DFT (PBEsol) run on Ta2V2WCr (P4mm, No. 99) finished: density of states within about 0.4 eV of the Fermi level = 1.076 states/eV per atom, highest zone-centre vibration of the computed cell = 297.9 cm⁻¹, energy of mixing from Ta4WCr and V4WCr in the P4/mmm structure = 22.00 meV/atom